With rev-vdW-DF2, we obtain for CH3O-covered Al-terminated Al3Ti(110) (1.4 nm² of surface per periodic cell) a work function at an adsorbate density of 0.7 nm⁻² of 4.00 eV, an average net Bader charge on each adsorbate at 0.7 nm^-2 of -0.97 e, a work function at an adsorbate density of 2.9 nm⁻² of 3.44 eV, an average net Bader charge on each adsorbate at 2.9 nm^-2 of -0.96 e, a work function at an adsorbate density of 4.3 nm⁻² of 3.02 eV and an average net Bader charge on each adsorbate at 4.3 nm^-2 of -0.97 e.
With DFT-PBEsol, we obtain for a single Cu atom adsorbed on Ti(0001) at a biaxial strain of −1.5% (remark: the same calculation in r2SCAN+rVV10 missed its lab check on metal adatoms; the program warned about an electronic state) an energy of adsorption from the free atom (negative for stable adsorption) of -3.923 eV.
With optB88-vdW on rev-vdW-DF2 geometries, we obtain for an ordered monolayer of the phosphonic acid C11H25O4P (R-PO(OH)2 → RPO3H* + ½ H2, R = 11-hydroxyundecyl) on bare W(110) surface (areal density 4.72 nm⁻², 1-molecule supercell) (remark: not checked against measurements; noisy by about 0.05 eV) a work function Φ of the uncoated substrate of 5.07 eV.
With B3LYP-D4/C-PCM, we obtain for the third intermediate in the aqueous cleavage of the Si-N bond of Si(NH2)3-N(SiH3)2 (a cluster model of silicon nitride) by water (helped by H2PO4⁻) (3 further explicit waters, etchant at 1 mol/L, associative path; at this point: adduct) a Si(central)–N(leaving) bond length of 2.136 angstrom, an internuclear separation R(Si–O) of the new bond of 1.663 angstrom and an angle between the newly formed bond and the leaving-group bond of 84 °.
Calculations on the first transition state in the aqueous oxidation of the Si-H bond of Si(SiH3)(NH2)(OH)-H (a cluster model of silicon with nitrogen) by peracetic acid (3 further explicit waters, etchant at 1 mol/L, multistep oxidation; at this point: Si-O forms) with B3LYP-D4/C-PCM yield a Si(central)–H(leaving) bond length of 1.502 angstrom, an imaginary-mode frequency νi (magnitude) of 77 1/cm, an interatomic distance r(Si-O) for the developing bond of 2.230 angstrom and an angle between the incoming and leaving groups at the reaction center of 171 °.
With DFT (r2SCAN), we obtain for a Si self-interstitial (Si_i) in Hf2Si [No. 140] (remark: another form has nearly the same energy) a relaxation volume V_rel calculated with a supercell of 192 lattice sites of 21.9 Å³ and a minimum interatomic distance between the defect atom and Hf of 2.29 angstrom.
Calculations on a substitutional W impurity at the Al site (WAl) in AlSb with hybrid DFT (HSE06) yield a most positive thermodynamically stable charge state of 1 e and a lowest stable charge state of -1 e.
With DFT (r2SCAN), we obtain for an O atom (bonded to 1 In, 2 Ga and 1 Zn; to 1 In and 2 Ga without the defect; 3.40 Å from the defect) at an O vacancy holding one H (charge -1; as H on metal; the missing O was bonded to 1 In, 1 Ga and 2 Zn; nearest metals Zn at 2.1 Å, In at 2.3 Å, Zn at 2.3 Å, Ga at 2.5 Å and Ga at 3.4 Å) in amorphous In-Ga-Zn oxide (In:Ga:Zn = 1:1:2) (remark: such values missed their lab check; a learned potential made the glass; metals trap two of the electrons, and in HSE06 such forms are almost never as stable as charge +1; includes a lasting rearrangement of the glass) an electric quadrupole coupling constant C_Q of the O-17 nucleus of 1.87 MHz and an electric field gradient asymmetry parameter of 0.48.
Calculations on the reaction RuCp2 → C10H9Ru* + H* (by C-H scission, on the surface's metal atoms; RuCp2 = bis(cyclopentadienyl)ruthenium) at a full inhibitor layer of bis(dimethylamino)dimethylsilane (bound by SiMe2(NMe2)2 → SiC4H12N* + C2H6N*; 1.1 per nm²) on bare TiN(100) (1.78 nm² cell) with r2SCAN+rVV10 (remark: not checked against measurements; its electronic state is in doubt) yield an energy barrier with respect to the adsorbed state of 1.82 eV.
Calculations on the reaction Rh(acac)3* + H* → Rh(acac)2* + Hacac* on Rh(211) (Hacac: acetylacetone (enol), acac: acetylacetonate) with rev-vdW-DF2 (remark: the saddle is only one stage's, and another may be higher; DFT didn't follow the whole path) yield a Rh-O bond length in the transition state (breaking bond) of 2.15 angstrom, an oxygen-hydrogen distance in the activated complex (bond being formed) of 2.71 angstrom, a magnitude of the imaginary vibrational wavenumber at the saddle point, slab kept rigid of 1143 1/cm, a Bader charge on the adsorbate in the transition state (net) of -0.63 e and a ZPE correction to the forward barrier of -0.16 eV.
Calculations on wurtzite Al0.75Sc0.25N with Y on 8.33% of the cation sites (stress-free, one quasi-random Al32Sc12Y4N48 cell) with hybrid DFT (HSE06) (remark: the same calculation in r2SCAN+rVV10 missed its lab check) yield an optical dielectric constant normal to the c-axis of 4.79 and an electronic contribution-only relative permittivity ε∞,33, 3 ∥ c of 4.97.
With ωB97M-V/SMD//B3LYP-D4, we obtain for the aqueous cleavage of the Si-O bond of Si(CH3)3-OSi(OH)3 (a cluster model of a silylated oxide or low-k film) by water (helped by HF) (direct reaction in 1 M etchant without forming an adduct, 3 extra explicit solvent waters) (remark: this method missed its lab check) a Gibbs energy of activation at 25 °C taken as the largest increase from the reactants or any preceding minimum of 103.8 kJ/mol, a log10 of the pseudo-first-order Eyring rate constant per bond in s⁻¹ at 25 °C and 1 mol/L etchant of -5.4 and a base-10 logarithm of the second-order rate constant per bond in L/(mol·s) from the Eyring equation at 25 °C and infinite dilution of -5.4.
With HSE06-D3(BJ)//r2SCAN+rVV10, we obtain for the reaction PhPO3H2 → PC6H6O3* + H* (PhPO3H2 = phenylphosphonic acid) on amorphous Al2O3 film surface with an areal OH density of 7.2/nm² (cell footprint 1.11 nm²) (remark: not checked against measurements; one patch of a glass that a learned potential made; the slab has a lower form) a final-state energy with products adsorbed, relative to reactants at infinite separation of -2.66 eV.
Calculations on one HCl molecule in non-crystalline silicon oxycarbide containing 9 atom % C but no H (simulation cell Si42C10O64) with transition-state theory on r2SCAN+rVV10 (remark: not checked against measurements; the glass is a bond-switching model; for the intact gas, which may also react with the glass; uncertain by an order of magnitude or more; a real film may be far more permeable; in some cells the top is approximate, as no saddle converged) yield a median log10 gas permeability over 5 cells (mol·m⁻¹·s⁻¹·Pa⁻¹, dilute limit, 200 °C) of -23.2, a median log10 gas permeability over 5 cells (mol·m⁻¹·s⁻¹·Pa⁻¹, dilute limit, 400 °C) of -21.0 and a median log10 gas permeability over 5 cells (mol·m⁻¹·s⁻¹·Pa⁻¹, dilute limit, 900 °C) of -18.7.
Calculations on tetragonal WSi2 [I4/mmm] with RPBE + Boltzmann transport (remark: the same calculation in r2SCAN missed its lab check) yield an electron mean free path in the a direction at 295 K, as the ρλ product over the electron-phonon resistivity of 37.4 nm, an electron mean free path λ along c at 295 K, from the ρλ product and the phonon-limited resistivity of 44.1 nm, a current-weighted electron MFP along a at 295 K of 40.0 nm and a current-weighted electron mean free path along the c axis at 295 K of 44.8 nm.
With DFT (r2SCAN), we obtain for an added B atom in a-Ta50Si20N30 (relaxed from the largest voids, site-averaged) (remark: this method missed its lab check; a learned potential made the glass; the glass settled further at some sites; some hops don't start from their lowest state; single hops understate the barrier to diffusion) an Em of the easiest single hop of 0.95 eV and an E_sol at the TS of the minimum-barrier hop (vs. bulk B) of 1.34 eV.
With DD-PBE0 on r2SCAN geometries, we obtain for one excess Ir atom in methyl-terminated silicate glass (SiCOH) having 2 methyl groups per 3 Si atoms (q = -1, midgap Fermi level, mean over the most stable site in each supercell) (remark: not checked against measurements; the glass is a bond-switching model) a solution energy with a gas-phase Ir atom as reference of -0.58 eV.
Calculations on the reaction SiClN(CH3)2* → SiN(CH3)2* + Cl* on Si-terminated ZrSi2(021) (axes c < a < b) with harmonic transition-state theory on optB88-vdW//rev-vdW-DF2 (remark: the same calculation in rev-vdW-DF2 missed its lab check on barriers; the barrier may be too low, as DFT didn't follow the whole path) yield a log10 of the forward rate constant in s⁻¹ at 200 °C of 12.0, a log10 of the forward rate constant in s⁻¹ at 300 °C of 12.3, a log10 of the forward rate constant in s⁻¹ at 400 °C of 12.6 and a log10 of the site-normalized backward rate constant in s⁻¹ at unit coverages, 300 °C of 4.4.
Calculations on a substitutional Sc impurity at the Ga site neighboring the N vacancy (ScGa–VN) in GaN (overall spin moment 1 μB when the defect charge is 0, 2 μB when it is -1) with DD-r2SCAN (remark: the spin is unsure; such values missed their lab check) yield an emission linewidth at 0 K for hole capture by the -1 charge state of 0.38 eV.
Calculations on one H2O molecule in amorphous SiO2 of low density (at one cell's bottleneck, in a ring of 7 Si and 7 O atoms, centred 2.38 Å from the nearest atom of the undisturbed glass, closest contact H to O 1.89 Å, at the transition state) with r2SCAN+rVV10 (remark: the glass is a bond-switching model; one of the path's saddles is unconfirmed, so the barrier may be too low; a lower path may be missing) yield a net Bader charge on the molecule of -0.02 e, a maximum intramolecular bond distance of 0.967 angstrom, a largest shift in position of a host atom of 0.42 angstrom and a host strain energy of 0.13 eV.
With ωB97M(2)//PBE0-D3(BJ), we obtain for the gas-phase reaction SbH2(vinyl) → SbH + C2H4 (remark: not checked against measurements) a ΔrH(298 K) of 71.9 kJ/mol.
Calculations on Mo(OH)Cl4* dissociation into MoCl4* and OH* on Mo(111) with rev-vdW-DF2 (remark: this method missed its lab check; the path may rise further; only an estimate, as no saddle converged; further bonds break past the saddle; the top lies below the separated reactants or products) yield an ETS − EIS, with the adsorbed reactant as initial state of 0.01 eV.
Calculations on TaMoN [No. 129] with RPBE (remark: not checked against measurements; the lattice has imaginary phonons at 295 K in one or more functionals) yield a spin-summed Fermi surface area of 23.0 Å⁻², a ⟨vF⟩ of 7.90 ×10⁵ m/s and a N(EF) of 0.245 states/(eV atom).
Calculations on wurtzite GaN with 8.33% Nd on the cation sublattice (zero stress, single Ga44Nd4N48 SQS, homogeneous polarization switching via the nonpolar h-BN-like phase) with DFT-PBEsol (remark: the same calculation in r2SCAN+rVV10 missed its lab check; real films switch at far lower fields) yield an intrinsic coercive field for forward switching, from the steepest slope of the energy path of 35.0 MV/cm and an intrinsic coercive field from the maximum slope of the switching path, backward of 34.7 MV/cm.
Calculations on the gas-phase reaction BiH2(NEtMe) → BiH3 + MeN=CHMe with r2SCAN-D4//PBE0-D3(BJ) (remark: not checked against measurements) yield a ΔH‡_298K for a single step of 227.7 kJ/mol.
With r2SCAN ΔSCF on r2SCAN+rVV10 geometries, we obtain for an F atom (bonded to W, and to Zn of the surface) of intact adsorbed WF6 on bare non-crystalline InGaZnO4 (adsorbate coverage of 0.86 per nm²) (remark: its lab check passed, but had no case like this; one small patch, and a learned potential made the glass; partly dissociated, with a bond stretched by over 18%; a bond of the surface opens) a binding energy Eb of the fluorine 1s level with respect to the vacuum level of the surface without adsorbates (calibrated to one measured line) of 691.31 eV.
Calculations on the fcc Ir(111) / Mo-terminated A15 Mo3Al(001) junction (lower crystal first, 15:4 ratio of surface cells, max. strain 1.5%, 14° between close-packed directions of adjacent crystals) with LAK + Landauer transport (remark: the same calculation in r2SCAN missed its lab check on sharp joins of pure metals; an idealized interface) yield a resistance-area product of 1.89 fΩ m², an average reflection probability R for electrons incident from the lower Ir side of 82.2 %, a mean electron reflection probability for incidence from the upper Mo3Al of 42.0 % and a ballistic Landauer conductance per unit area of 0.3289 ×10¹⁵ S/m².
With ωB97M-V/SMD//B3LYP-D4 with no outer waters, we obtain for the aqueous [RuF(OH)4(H2O)]²⁻ ion (octahedral structure, 2S + 1 = 2) a HOMO level of -7.373 eV, a lowest unoccupied MO energy (orbital may be spatially diffuse) of 0.910 eV, an implicit-solvent free energy of solvation of -999.4 kJ/mol and an electric dipole moment μ (centre-of-mass origin) of 4.54 D.
Calculations on the gas-phase ion-pair formation e⁻ + BMe → B⁺ + CH3⁻ + e⁻ with B2GP-PLYP-D3(BJ)//ωB97X-D3(BJ) (remark: not checked against measurements) yield a thermodynamic threshold energy at 0 K of 12.35 eV.
With DFT (r2SCAN), we obtain for a substitutional Ga impurity at the Zr site (GaZr) in monoclinic ZrO2 a Bader charge on Ga for defect charge state q = +1 of 2.03 e and a Bader charge on Ga for defect charge state q = -1 of 2.01 e.
With DFT (r2SCAN), we obtain for O vacancy near the amorphous ZrO2/amorphous SiO2 interface (1.2 Å into the amorphous ZrO2 from interface 1, total charge +1, reaction: H in the O vacancy → the vacancy + H on a nearby anion) (remark: one path at one site in one model; an end point may not be fully relaxed; may include a change elsewhere in the stack; the path dips below its start; the products have a lower arrangement; not checked against measurements) a reaction energy of 2.45 eV.
Calculations on the gas-phase reaction In(NEtMe)3 → In(NHMe)(NEtMe)2 + C2H4 with PBE0-D3(BJ) yield an absolute value of the TS imaginary frequency of 1185 1/cm, a breaking C-H bond length in the transition state of 1.670 angstrom, a breaking N-C bond length in the transition state of 1.538 angstrom and an internuclear distance of the partially formed N-H bond in the activated complex of 1.164 angstrom.